r²SCAN+rVV10 run on InGe₂P (010) surface [Cm] finished: E_surf = 0.9 J/m2
r²SCAN+rVV10 run on Ta₃SeS₈ (001) surface [P2₁/m] finished: E_surf = 0.2 J/m2
DFT (r2SCAN) run on DySc₂Ta₃N₆ (112̄1) surface [P6₃/mcm] finished: E_surf = 2.5 J/m2
DFT (r2SCAN) run on LaZnO₂F (011) surface [Pnma] finished: E_surf = 0.9 J/m2
DFT (r2SCAN) run on Pt₂SnO₆ (001) surface [C2/m] finished: E_surf = 1.1 J/m2
DFT (r2SCAN) run on Ba₅Sn₃ (102) surface [I4/mcm] finished: E_surf = 0.5 J/m2
DFT (r2SCAN) run on HfTaNi (210) surface [P4/mbm], no spin finished: E_surf = 2.5 J/m2
DFT (r2SCAN) run on HgGaAlSiAs4 [I-4], (121) surface finished: E_surf = 0.6 J/m2
DFT (r2SCAN) run on NaAlSi₆O(CN₂)₄N₆ (101) surface [P1] finished: E_surf = 1.2 J/m2
r²SCAN+rVV10 run on Ag2CuAsSe4 [I-4], (312) surface finished: E_surf = 0.5 J/m2
r²SCAN+U run on Ni2Cr2Ge2O9 [P-3c1], (01-11) surface finished: E_surf = 1.6 J/m2
r²SCAN+rVV10 run on Cs2PdI2Cl4 [I4/mmm], (110) surface finished: E_surf = 0.3 J/m2
DFT (r2SCAN) run on GeSiC₂ (100) surface [P4̄m2] finished: E_surf = 3.0 J/m2
r²SCAN+rVV10 run on NbNOF₆ (103) surface [P4₂cm] finished: E_surf = 0.2 J/m2
DFT (r2SCAN) run on Dy₃Er₃Pb₂B₂ (113) surface [Amm2] finished: E_surf = 1.0 J/m2
r²SCAN+rVV10 run on Ba3P [P63/mcm], (21-30) surface finished: E_surf = 0.3 J/m2
DFT (r2SCAN) run on KMnTe₂ (114) surface [I4̄m2] finished: E_surf = 0.1 J/m2
r²SCAN+rVV10 run on CsRhTe₂ (0001) surface [P6₃/mmc], another cut (remark: may be polar) finished: E_surf = 0.9 J/m2
r²SCAN+U run on Sr₆PbFe₄O₁₀Br₄Cl₂ (100) surface [P4̄m2] finished: E_surf = 0.7 J/m2
DFT (r2SCAN) run on Zn2BeTe3 [Cc], (010) surface finished: E_surf = 0.3 J/m2
DFT (r2SCAN) run on NiGe [P6/mmm], (11-21) surface, no spin (remark: perhaps lowered by a distortion) finished: E_surf = 1.1 J/m2
DFT (r2SCAN) run on CoGa (101̄1) surface [R3̄m] finished: E_surf = 1.8 J/m2
DFT (r2SCAN) run on YRe₂AlC (111) surface [Cmcm] finished: E_surf = 2.1 J/m2
DFT (r2SCAN) run on HfO [P-62m], (11-20) surface finished: E_surf = 1.8 J/m2